Compound; Symmetry; Method; Result
MgIrPdIn; F-43m; r2SCAN; "mean Bader basin volume (Mg) 5.2 Å³; mean Bader basin volume (Ir) 24.5 Å³; mean Bader basin volume (Pd) 19.6 Å³; mean Bader basin volume (In) 15.2 Å³"
Cu3SnSeS3; Cm; r2SCAN; "mean Bader basin volume (Cu) 13.8 Å³; mean Bader basin volume (Sn) 19.3 Å³; mean Bader basin volume (Se) 27.3 Å³; mean Bader basin volume (S) 23.9 Å³"
Sr3Ni2Sn4; C2/m; r2SCAN; "mean Bader basin volume (Sr) 20.5 Å³; mean Bader basin volume (Ni) 19.6 Å³; mean Bader basin volume (Sn) 34.4 Å³"
Nb7Ru6B8; P6/m; r2SCAN; "mean Bader basin volume (Nb) 11.8 Å³; mean Bader basin volume (Ru) 15.7 Å³; mean Bader basin volume (B) 8.6 Å³"
NaTl2PaTe4; P2/m; r2SCAN+rVV10; "mean Bader basin volume (Na) 9.8 Å³; mean Bader basin volume (Tl) 32.3 Å³; mean Bader basin volume (Pa) 22.7 Å³; mean Bader basin volume (Te) 44.4 Å³"
Sr2ZnGa3; Cm; r2SCAN; "mean Bader basin volume (Sr) 19.8 Å³; mean Bader basin volume (Zn) 22.7 Å³; mean Bader basin volume (Ga) 26.0 Å³"
TlScCl4; P2/c; r2SCAN+rVV10; "mean Bader basin volume (Tl) 31.2 Å³; mean Bader basin volume (Sc) 9.7 Å³; mean Bader basin volume (Cl) 32.4 Å³"
Cr2NiPt9; P4/mmm; r2SCAN; "mean Bader basin volume (Cr) 9.4 Å³; mean Bader basin volume (Ni) 10.0 Å³; mean Bader basin volume (Pt) 16.4 Å³"
Ba2LaBiO6; C2/m; r2SCAN; "mean Bader basin volume (Ba) 24.4 Å³; mean Bader basin volume (La) 17.7 Å³; mean Bader basin volume (Bi) 12.4 Å³; mean Bader basin volume (O) 15.2 Å³"
ZnCrN2; I-42d; r2SCAN; "mean Bader basin volume (Zn) 10.5 Å³; mean Bader basin volume (Cr) 8.5 Å³; mean Bader basin volume (N) 12.9 Å³"
GeP3; Pmm2; r2SCAN; "mean Bader basin volume (Ge) 15.3 Å³; mean Bader basin volume (P) 17.8 Å³"
X2-Er2SiO5; C2/c; r2SCAN; "mean Bader basin volume (Er) 12.8 Å³; mean Bader basin volume (Si) 2.8 Å³; mean Bader basin volume (O) 15.1 Å³"